First-principles data

formula; space group; theory; result
F3O3Ru2; R-3; DFT (r2SCAN); "per-atom electron population of the occupied Ru(4d) states 5.7; DOS-weighted average of E − E_VBM over occupied Ru 4d states -4.29 eV; per-atom electron population of the occupied O(2p) states 4.6; DOS-weighted average of E − E_VBM over occupied O 2p states -4.75 eV; per-atom electron population of the occupied F(2p) states 5.6; DOS-weighted average of E − E_VBM over occupied F 2p states -5.17 eV"
NiGaAl; Pnma; DFT (r2SCAN); "unscreened plasma energy of the conduction electrons 5.70 eV; lowest bare plasma energy over all polarisations 5.08 eV; position of the lowest plasmon resonance 16.25 eV; −ε′/ε″ (633 nm) 0.21; α_s (opaque sample) 40 %; VLT (10 nm film) 34 %"